When Co2(AsO4)F (I41/amd) is calculated with a study of an altermagnet's splitting in HSE06 (with r2SCAN+U+rVV10's k-mesh correction), the average altermagnetic spin splitting (HSE06) is 0.067 eV. When LiTiCl3 (C222) is calculated with a study of an altermagnet's splitting in HSE06 (with r2SCAN+U+rVV10's k-mesh correction) (remark: from a coarse k-mesh), the average altermagnetic spin splitting (HSE06) is 0.008 eV. When Cu2BeO3 (P-4m2) is calculated with a test of r2SCAN's magnetic order (no splitting calculated), the average altermagnetic spin splitting (HSE06) is 0.000 eV. When CoCrI4 (P21212) is calculated with a test of r2SCAN+U+rVV10's magnetic order (no splitting calculated), the average altermagnetic spin splitting (HSE06) is 0.000 eV.